Computed values

Formula	Space group	System	Method	Remark	Surface energy γ [J/m^2]
TbRu2P	Pnma	(111) surface	DFT (r2SCAN)	perhaps lowered by a distortion	1.6
Cs2Cu2MgI6	P2_1/m, monoclinic	(012) surface	r²SCAN+rVV10	perhaps lowered by a distortion	0.2
NaCoTiO4	P-1, triclinic	(011) surface, no spin	DFT (r2SCAN)	-	1.1
V2Si4O13	P1, triclinic	(100) surface	DFT (r2SCAN)	may be polar	1.2
SrLaRu2O6	Pmn2_1, orthorhombic	(101) surface	DFT (r2SCAN)	-	1.4
Zr3Pt4As4	P-43m	(211) surface	DFT (r2SCAN)	perhaps lowered by a distortion	1.4
Ba8Hf3Sb4O24	Pm-3m, cubic	(110) surface	DFT (r2SCAN)	may be polar	1.3
Cu2MgO4	I4_1/amd, tetragonal	(001) surface	r²SCAN+U	may be polar	1.0
Al2Cr4O9	P321	(01-13) surface	DFT (r2SCAN)	may be polar	2.0
Sm3Si2B12	Cmmm, orthorhombic	(151) surface	DFT (r2SCAN)	-	1.1
Mo2Tc2C3	P-6m2, hexagonal	(10-13) surface	DFT (r2SCAN)	-	3.3
FeIrAl2	I4/mmm	(301) surface	DFT (r2SCAN)	-	2.2
Bi2Ti4O11	C2/m	(40-3) surface	DFT (r2SCAN)	-	0.8
AgCd2AlO4	I-42m, tetragonal	(112) surface	DFT (r2SCAN)	-	1.0
MgInSnAs3	Imm2	(112) surface	r²SCAN+rVV10	-	0.8
NaZr2O2	R-3m	(01-18) surface	DFT (r2SCAN)	-	0.9
Sc3RuC4	Immm	(100) surface	DFT (r2SCAN)	-	2.3
K2Sc6Se6S3	P2/m, monoclinic	(103) surface	DFT (r2SCAN)	-	0.5
SrHf2ZrN4	P2/m, monoclinic	(111) surface	DFT (r2SCAN)	-	1.1
SrBeF4	I41/amd	(110) surface	DFT (r2SCAN)	-	0.6
beta-AgI	-	(11-20) surface	DFT (r2SCAN)	-	0.1
RbPb12MoS14	R-3, rhombohedral	(2-1-13) surface	r²SCAN+rVV10	-	0.4
SbSeBr	P2_1/m, monoclinic	(001) surface	r²SCAN+D4	-	0.1
KSnP	P6_3mc, hexagonal	(10-11) surface	r²SCAN+rVV10	may be polar	0.7